OH-terminated α-cristobalite SiO2(101) with 4.9 single Si-OH groups per nm², band of the bend of OH bonded to Si (mixed with the Si-O stretch of OH bonded to Si; motion of the slab's own bonds; the lower in wavenumber of 2 such; 4 modes per cell) at the reacting site after the step O-MoOCl3* + H2O → O-MoOCl2(OH)* + HCl (earlier: MoOCl4 binds at O-H and loses Cl as HCl), supercell cross-section 1.6 nm² by rev-vdW-DF2 (remark: such values missed their lab check in r2SCAN+rVV10; the product may have lower forms) => intensity-weighted band center in the harmonic approximation 958 cm⁻¹
bixbyite indium oxide, Be substituting for In (BeIn), In site with C2 symmetry, charge state +3, Be relaxed off-site by PBEsol => minimum principal value of the onsite force-constant tensor Φ_ii of the beryllium atom 10.4 eV/Å², intermediate principal value of the onsite force-constant tensor Φ_ii of the beryllium atom 14.6 eV/Å², maximum principal value of the onsite force-constant tensor Φ_ii of the beryllium atom 17.7 eV/Å²
amorphous oxide of In and Zn in the atomic ratio 1:2, O atom (bonded to 3 In and 1 Zn; 2.70 Å from the defect) at interstitial H (charge -1; as H on metal; nearest metals Zn at 1.8 Å, In at 2.0 Å, In at 2.1 Å, Zn at 2.9 Å and Zn at 2.9 Å) by r2SCAN (remark: such values missed their lab check; a learned potential made the glass; usually not the lowest form at this charge; includes a lasting rearrangement of the glass) => ¹⁷O quadrupolar coupling constant C_Q 2.92 MHz, η (EFG) 0.80
Zn2SnO4 (P4122) with 25% of the Sn sites occupied by Si (3.1×10²¹ cm⁻³), neutral dopants in a periodic supercell, undoped r2SCAN lattice parameters, without SOC by r2SCAN (remark: the same calculation in HSE06 missed its lab check; other states lie between the host-like edges) => calculated doping-induced change in the separation of the host-like conduction and valence band edges 0.010 eV
amorphous GeS2, reaction S-S + NH3 → S-NH2 + H-S of one molecule with one S-S bond, at one 2.06 Å bond picked as typical, with the attacked S bonded to 2 S, and the leaving S to 1 S and 1 Ge at an angle of 96° to the bond by PBE0-D3(BJ) on r2SCAN+rVV10 geometries (remark: barely checked against measurements; a learned potential made the glass; probably about 0.2 eV too low, to judge by coupled cluster on molecules) => TS energy (relative to the isolated molecule and bare glass) 1.25 eV, activation energy relative to the molecule's lowest-energy state next to the bond 1.66 eV
4H-silicon carbide, Tc substituting for Si (TcSi), polytype 4H, quasicubic (k) site of the Si sublattice, defect charge 0, total spin 1/2, local symmetry ≈ C1 by DD-PBE0 on HSE06 geometries => sum of C atomic spin populations 0.09 electrons, sum of Si atomic spin populations 0.11 electrons, sum of Tc atomic spin populations 0.80 electrons
gas-phase ligand exchange NiH(tmeda)Cl + SiH4 → NiH2(tmeda) + SiH3Cl, tmeda: tetramethylethylenediamine by collision-limit rate theory on r2SCAN-D4//ωB97X-D3(BJ) (remark: not checked against measurements; no saddle was found, and the real rate may be far lower; a ground state's spin is unsure; needs a change of spin, so may be far slower; a second search found a slower path, over a saddle) => upper-bound log10 k_inf (triplet pathway, T = 100 °C, k_inf in cm3 molecule-1 s-1) -15.0, upper-bound log10 k_inf (triplet pathway, T = 200 °C, k_inf in cm3 molecule-1 s-1) -13.8, upper-bound log10 k_inf (triplet pathway, T = 300 °C, k_inf in cm3 molecule-1 s-1) -13.0, upper-bound log10 k_inf (triplet pathway, T = 400 °C, k_inf in cm3 molecule-1 s-1) -12.5
Si(100)-(2×1), with one OH and one H on each dimer, and every OH on the same side of the row, Cl atom (in Cl4Si2; bonded to Si; one of 4 alike) of the adsorbed product of the step O-H* + O-Si(SiCl3)Cl2* → (O)2Si(SiCl3)Cl* + HCl (earlier: Si2Cl6 binds at O-H and loses Cl as HCl; SiCl3 = trichlorosilyl), coverage 0.85 per nm² by HSE06 ΔSCF on r2SCAN+rVV10 geometries (remark: not checked against measurements; the surface is metastable, as it has a lower form; the product may have lower forms) => Cl 2p3/2 XPS chemical shift referenced to the Cl atom bonded to Si in the free Si2Cl6 molecule -1.62 eV
clean Mo(110), band of the antisymmetric Mo-N stretch of N bonded to two C and two Mo (mixed with the skeletal bend at N bonded to two C and two Mo; one mode per cell) at the reacting site before the step NMe2* + H* → HNMe2 (earlier: HNMe2 dissociates at a bond to H), supercell cross-section 1.1 nm² by r2SCAN+rVV10 (remark: such values missed their lab check in r2SCAN+rVV10) => harmonic normal-mode frequency 407 cm⁻¹, harmonic frequency with H replaced by D 368 cm⁻¹
amorphous In-Zn oxide (In:Zn = 1:5), Zn atom (bonded to 4 O; 3.19 Å from the defect) at two interstitial H from a split H2 (charge 0; as one H on metal and a hydroxyl; the metals nearest to either H are Zn at 1.6 Å, Zn at 2.4 Å, Zn at 2.5 Å, In at 2.6 Å and In at 2.7 Å) by r2SCAN (remark: such values missed their lab check; a learned potential made the glass; includes a lasting rearrangement of the glass) => ⁶⁷Zn C_Q -26.9 MHz, η (EFG) 0.44
CCHCH2CHCCHCHCO/Pt(111) by rev-vdW-DF2 (remark: this method missed its lab check) => ΔE_f (vs. CH4(g), H2O(g), H2(g)) 7.71 eV
interstitial H near the SiO2/Si(111) interface, on the a-SiO2 side, 3.4 Å from interface 1, bonds: 1 O at charge +1, 1 Si at charge -1 by TASK (remark: one site in one model; includes a wider rearrangement of the stack; its rebonding leaves an atom further out short of a bond; the H stays a proton, with its electrons on the stack's own atoms; the same calculation in HSE06 missed its lab check) => U_eff (q = 0) -1.64 eV
missing oxygen atom in amorphous In-Ga-Zn oxide with In, Ga and Zn in the atomic ratio 3:1:1, S2 (168-atom structural model) by HSE06 + transition-state theory with r2SCAN prefactors (remark: a learned potential made the glass; not checked against measurements) => log10 of the diffusion pre-exponential factor D_0 in cm²/s, charge state +2, 100 to 400 °C -1.7
amorphous phase of In-Ga-Zn-O with 2:3:1 cation stoichiometry, O atom (bonded to 1 In, 1 Ga and 1 Zn; to 2 In, 1 Ga and 1 Zn without the defect; 2.61 Å from the defect) at interstitial H (charge -1; as a hydroxyl; nearest metals Zn at 2.4 Å, In at 2.5 Å, In at 2.5 Å, Ga at 2.7 Å and Ga at 2.7 Å) by LAK on r2SCAN geometries (remark: such values missed their lab check; a learned potential made the glass; metals trap two of the electrons, and in HSE06 such forms are almost never as stable as charge +1) => ¹⁷O quadrupolar coupling constant C_Q 4.29 MHz
AgCl (100) surface, reaction Ag* + Cl* + PMe3(g) → Ag vacancy + AgCl(PMe3)(g) at a top Ag atom (originally bonded to 4 Cl), 1.81 nm^2 surface supercell by r2SCAN+rVV10 (remark: not checked against measurements; the whole slab distorted, so it may not be the real surface) => overall reaction energy per atom removed 0.94 eV
near-interface O vacancy in HfO2/Ge(001), 1.2 Å into the amorphous HfO2 from interface 1, the upper (001) face of Ge against HfO2, at a site bonded to 1 Ge + 1 Hf, Fermi level at the VBM of Ge, against O2 molecules by HISS (remark: one site in one model; includes a wider rearrangement of the stack; the defect moves or rebonds away from this site; not converged with the cell's size; a lower structure may be missing; not checked against measurements) => defect formation energy in charge state +2 -0.92 eV